Computed values

Compound; Symmetry; Theory; Remark; Heat of formation [eV atom⁻¹]
Cs2TaBrCl3I2; Fmm2; MACE-MPA-0 (machine-learned potential); -; -1.54
IrHf2Si2; P4/mbm, no. 127; MACE-MPA-0 (machine-learned potential); -; -0.94
Pd3CoFe2; P4/mmm, no. 123; HSE06 hybrid DFT; doubtful: it includes the strain energy of another functional's geometry; -0.33
InSc2YN4; Imma, no. 74; DFT (PBEsol); -; -1.43